optB88-vdW//rev-vdW-DF2 gives HI/Mo(321) (remark: the same calculation in rev-vdW-DF2 missed its lab check on binding energies) a harmonic free energy of adsorption at 10 Pa (200 °C) of 0.13 eV, a harmonic free energy of adsorption at 10 Pa (300 °C) of 0.36 eV and a harmonic free energy of adsorption at 10 Pa (400 °C) of 0.58 eV.